First-principles data

Within DD-RSH-CAM, Sn on P's site in zinc-blende BP in F-43m is found to have a d_min(Sn–B), q = -1 of 2.15 angstrom and a displacement of Sn from the lattice site in charge state -1 of 0.01 angstrom.